PBEsol gives a PrCrO4(100) slab (I4_1/amd) (10.8 Å film) a γ_surf of 0.5 J/m².

TM gives a Heusler TiPd2Sn(110) slab (Fm-3m) (4.5 Å film) (remark: doubtful: it includes the strain energy of another functional's geometry) a γ_surf of 1.6 J/m².

EAM (force field) gives a MoPd2(100) slab (Cmcm) (12.3 Å film) a γ_surf of 1.5 J/m².

r²SCAN predicts that a Sc5SnBi4(110) slab (I4/m) (19.8 Å film) has a γ_surf of 0.8 J/m².

LDA gives a Ta2C(10-10) slab (P-31m) (17.1 Å film) (remark: doubtful: it includes the strain energy of another functional's geometry) a γ_surf of 3.9 J/m².

optB86b-vdW predicts that an Ir3Si2(11-20) slab (P-3m1) (7.9 Å film) (remark: doubtful: it includes the strain energy of another functional's geometry) has a γ_surf of 2.5 J/m².

r²SCAN predicts that the (001) surface of AuIn8Bi2 (C2/m) (14.5 Å film) (remark: doubtful: it includes the strain energy of another functional's geometry) has a γ_surf of 0.3 J/m².

HSE06 predicts that the (100) surface of BaCuAlSi2 (I-4m2) (4.3 Å film) (remark: doubtful: it includes the strain energy of another functional's geometry) has a γ_surf of 0.8 J/m².